First-principles data

Compound  Symmetry  Case  Method  E_vac − E_F [eV]
RuIr4  I4/m  (110) surface, 4.3 Å film  r²SCAN  5.07